Calculated properties

| Compound | Symmetry | Case | Functional | Result |
|---|---|---|---|---|
| CoPtNi (100) surface | P4/nmm | 3.9 Å film | PBE | mean density of states in a window of roughly ±0.2 eV centred on EF 1.345 states/eV per atom; spin polarisation of the electronic states near the Fermi level -61.94 %; highest spin moment of any atom 1.993 μ_B |
| GaVGe2 (11-20) surface | P3m1 | 4.1 Å film | PBE | mean density of states in a window of roughly ±0.2 eV centred on EF 0.541 states/eV per atom |
| MoFe2B4 (001) surface | Immm | 18.7 Å film | r2SCAN | mean density of states in a window of roughly ±0.2 eV centred on EF 0.377 states/eV per atom; spin polarisation of the electronic states near the Fermi level -43.07 %; highest spin moment of any atom 1.980 μ_B |
| TaWO4 | Cmmm | - | PBEsol | mean density of states in a window of roughly ±0.2 eV centred on EF 0.422 states/eV per atom |